First-principles data

## a Si dangling bond (backed by three Si) with added OH near the interface of nitrided SiO2 on Si(001), 1.4 Å into the Si from interface 1
hybrid DFT (HSE06) results
remark: one site in one model; the site was built around H, so may be tight; a lower structure may be missing; not checked against measurements
energy released on binding a free OH radical (positive if bound), charge 0 throughout: 4.65 eV
binding energy (positive if bound) relative to a free OH radical (Fermi level at the VBM of Si): 4.65 eV
binding energy (positive if bound) relative to a free OH radical (Fermi level at mid-gap of Si): 4.65 eV
binding energy (positive if bound) relative to a free OH radical (Fermi level at the CBM of Si): 4.34 eV